We ran r²SCAN+rVV10 on CaSn2Te4 (space group No. 63) and found that its average volume of calcium atoms by Bader partitioning is 15.2 Å³, its average volume of tin atoms by Bader partitioning is 24.5 Å³ and its average volume of tellurium atoms by Bader partitioning is 40.1 Å³.